Rb2KAt3(11-20) surface [P-3m1], 7.8 Å film by BEEF-vdW → electron affinity 2.71 eV
BaTeI (010) surface [Immm, No. 71], 9.7 Å film by DFT-PBEsol → electron affinity 3.66 eV
cadmium selenide (001) surface [P4$_2$/mnm, No. 136], 10.8 Å film by DFT (LDA) → electron affinity 4.79 eV [observed: CdSe (wurtzite, P63mc): electron affinity = 4.95 eV (300 K)]
TlRuF$_6$ (11$\bar{2}$0) surface [R$\bar{3}$m, No. 166], 15.5 Å film by DFT-PBEsol → electron affinity 6.91 eV
In$_5$Cl$_3$I$_2$ (010) surface [C2/m, No. 12], 7.2 Å film by DFT (LDA) (remark: doubtful: the cell's symmetry or starting geometry may have kept it from a lower structure) → electron affinity 3.96 eV
TlCuHfS3 [Cmcm], (110) surface, 10.6 Å film by DFT-HSE06 → electron affinity 3.39 eV
mercuric selenide (110) surface [Pmn2$_1$, No. 31], 7.8 Å film by DFT (LDA) → electron affinity 4.88 eV
LaRhPF [P4/nmm], (100) surface, 9.7 Å film by DFT-PBEsol → electron affinity 3.72 eV
hexagonal lanthana (10$\bar{1}$1) surface [P$\bar{3}$m1, No. 164], 8.9 Å film by DFT-HSE06 → electron affinity 0.82 eV [observed: La2O3 (P-3m1): electron affinity = 1.9 eV]
BaNiF6, (11-20) film, about 11 Å thick by DFT-PBEsol → electron affinity 7.24 eV
PtTeCl2 [P-1], sheet, 1 layer by TASK → electron affinity 5.22 eV
La$_2$MgO$_4$ (110) surface [Cmce, No. 64], 12.5 Å film by WC → electron affinity 1.12 eV